We ran r2SCAN meta-GGA on Ba$_{3}$BiHf$_{2}$O$_{9}$ (P-3m1, trigonal) and found that its incompressibility is 149 GPa.
When Ni(NO$_{3}$)$_{2}$·2H$_{2}$O (P2$_{1}$/c, monoclinic) is calculated with r2SCAN+U+rVV10, the K/μ is 1.55, the longitudinal sound velocity is 4.80 km s⁻¹, the v$_{t}$ is 2.83 km s⁻¹, the average sound speed v$_{avg}$ is 3.13 km s⁻¹, the Debye temperature is 448 K and the glass limit of κ$_{lat}$ is 1.3 W/(m K).
We ran r2SCAN meta-GGA on Cr$_{7}$Mn (R-3m, rhombohedral) and found that its first-neighbor distance r(Cr–Cr) is 2.56 Å and its minimum chromium–manganese bond distance d$_{min}$ is 2.58 Å.
We ran r2SCAN+rVV10 on BaCa$_{2}$As$_{2}$ (P-3m1, trigonal) and found that its magnitude of e²qQ/h at the Ca site is 1.21 MHz, its highest-frequency Ca NQR line is 0.260 MHz, its principal component of the electric field gradient at the arsenic site is 1.53 ×10²¹ V/m², its asymmetry parameter of the electric field gradient at As is 0.00, its magnitude of e²qQ/h at the As site is 11.5 MHz and its highest-frequency As NQR line is 5.75 MHz.
We ran r2SCAN meta-GGA on Sr$_{2}$PdAuN (P4/mmm, tetragonal) and found that its Fermi-level density of states is 0.41 per eV per atom.
When ScGaAl6 (Cmmm) is calculated with r2SCAN meta-GGA, the width of the energy range where the principal components of Re ε differ in sign is 0.00 eV and the ⟨ε$_{2}$^inter⟩ (800–2500 nm) is 66.
We ran r2SCAN meta-GGA on La$_{3}$YCo$_{2}$ (C2/m, monoclinic) and found that its n(Co 3d) per atom summed over filled states is 8.0 and its E$_{F}$-referenced center of mass of the occupied Co 3d partial DOS is -1.57 eV.
When CeCuPb (P6$_{3}$/mmc, hexagonal) is calculated with r2SCAN meta-GGA, the volume per atom is 25.2 Å3/atom.
We ran r2SCAN+rVV10 shifted to the HSE06 gap on LiAg$_{3}$HfTe$_{4}$ (P-43m, cubic) and found that its long-wavelength refractive index is 2.65, its high-frequency dielectric constant is 7.02, its index of refraction n for 589 nm light is 2.95, its direct-transition absorption onset at α = 1 × 10⁴ cm⁻¹ is 2.73 eV, its calculated excess of the optical onset over the energy gap is 0.39 eV and its direct-transition absorption onset at α = 10 × 10⁴ cm⁻¹ is 2.98 eV.
When Ga$_{2}$V$_{3}$O$_{8}$ (C2/c, monoclinic) is calculated with r2SCAN+U shifted to the HSE06 gap, the b-axis refractive index at 589 nm is 2.18, the 589 nm refractive index along an indicatrix axis inclined at 43° to a is 2.24 and the refractive index at 589 nm at 43° to the c axis is 2.62.
We ran r2SCAN meta-GGA on LaAc(BO$_{3}$)$_{2}$ (C2/c, monoclinic) and found that its VB1–VB2 splitting is 0.45 eV.
When Pd2AuTe3 (P-3m1, #164) is calculated with r2SCAN meta-GGA, the ε$_{2}$ at 3 eV excluding the intraband (Drude) term is 7.5 and the ε$_{2}$ at 5 eV excluding the intraband (Drude) term is 6.2.